Computed values

Task: estimate the DFT (LDA) result for SnSi (P1) (remark: doubtful: it includes the strain energy of another functional's geometry).
Answer: energy of mixing from Si and Sn in the R-3 structure 113.1 meV/atom

Q: What does DFT-PBE give for the (0 0 1) facet of gamma-tin difluoride (6.2 Å film)?
A: The ionization potential is 5.87 eV.

Task: estimate the AM05 result for Ga substituting for Al (site 5 of 6) in Ti2CoAl3 (Pmm2) (8.33% Ga).
Answer: density of states within about 0.4 eV of the Fermi level 0.815 states/eV per atom and spin polarisation near the Fermi level -0.30 %

Task: estimate the r2SCAN+D3(BJ) result for a neutral v_S center in trigonal Mo2SSe2Te (P3m1, #156) (24-atom cell, from the pure elements).
Answer: defect formation energy 3.67 eV

Q: What does PET-OMAD-S (machine-learned potential) give for the (111) surface of antifluorite Li2Se (Fm-3m) (17.4 Å film)?
A: The surface energy is 0.33 J/m².

Q: What does DFT (r2SCAN) give for Si2CGe (Pmc21)?
A: The density of states within about 0.2 eV of the Fermi level is 0.067 states/eV per atom.

Q: What does DFT-PBE give for the (11-20) facet of trigonal InBP2 (P3m1, #156) (3.7 Å film)?
A: The mean distance to the nearest neighbour is 2.042 Å, the distance between the film's outermost nuclei is 2.652 Å and the shortest distance between two atoms is 1.879 Å.

Q: What does DFT (LDA) give for a sheet of 2H-MoTe2 (P63/mmc) (2 layers)?
A: The mean electron mass is 0.54 electron masses.

Task: estimate the HSE06@PBE result for chalcopyrite AgInS2 (I-42d).
Answer: calculated smallest direct gap 1.363 eV
In the lab, AgInS2 (I-42d) shows a band gap of 1.9 eV (chalcopyrite, direct, at unspecified low temperature, electroreflectance).

Task: estimate the PBE+D3(BJ) result for monoclinic Ga6Te4SeS (Cm, #8).
Answer: energy of formation -0.40 eV per atom

Task: estimate the DFT-PBEsol result for orthorhombic MnFe3Co2Ni10 (Pmm2, #25) (far pair) (remark: doubtful: the cells may differ in a second way, such as a distortion that only some of them made, so their differences needn't come from the stated change).
Answer: interaction energy of the pair (negative for attraction) -0.159 eV

Task: estimate the RPBE result for the (100) surface of YNi2B2C (I4/mmm) (7.1 Å film) (remark: doubtful: it includes the strain energy of another functional's geometry).
Answer: surface energy 2.13 J/m²